(101)-oriented orthorhombic AuCa surface in Pnma, orthorhombic; DFT (PBE); surface energy: 0.67 J/m²
(130)-oriented orthorhombic V₃SiN surface in Cmcm, orthorhombic; RPBE; adsorption energy of N by RPBE: -0.86 eV
hexagonal AuBa in P6̄m2, hexagonal; DFT (PBE); formation energy: -0.62 eV per atom
rock-salt ZrC in Fm-3m; DFT (PBE); density: 6.57 g/cm³; cohesive energy: 7.89 eV/atom; states at Fermi level: 0.15 per eV per atom; vs observed: density = 6.73 g/cm³, cohesive energy = 1530 kJ/mol (B1)
rhombohedral YSrS₂ in R3̄m, rhombohedral, compare: mixture; RPBE; band gap in RPBE: 0.00 eV
tetragonal hafnium nitride chloride (HfNCl) in P4/nmm, tetragonal; r2SCAN+D4; volume: 22.9 Å³ per atom
L21 AlHfPd₂; DFT (r2SCAN); magnetic moment: 0.00 μB per atom
Pt2Ge in Pnma; DFT (r2SCAN); formation energy: -0.35 eV per atom
cubic Sr₃AsN in Pm3̄m, cubic; r2SCAN+rVV10; density: 4.49 g/cm³; energy above competing phases: 27 meV/atom; cohesive energy: 3.85 eV/atom
sulvanite (VCu₃S₄); r2SCAN+rVV10; magnetic moment: 0.00 μB per atom
tetragonal Fe₂ThGeSi in I4mm, tetragonal; DFT (r2SCAN); volume: 17.1 Å³ per atom
monoclinic Ga₂Zn₂S₅ in C2, monoclinic; r2SCAN+rVV10; magnetic moment: 0.00 μB per atom
Si: silicon with 1 C, 1 O, 1 Si and 1 H added, structure 3da2f3; PBEsol; energy from the start: -0.53 eV
tetragonal ThLa₃N₄ in P4/mmm, tetragonal; DFT (PBE); formation energy: -1.38 eV per atom
Ba2Ca(O2)3 in C2/c; an optimally tuned hybrid (PBE-based); tuned share of exact exchange at short range: 36.8 %; spread of the Wannier function that it's tuned on: 1.86 Å²
rhombohedral TaTi₂CuS₆ in R3̄, rhombohedral; r2SCAN+rVV10; magnetic moment: 0.00 μB per atom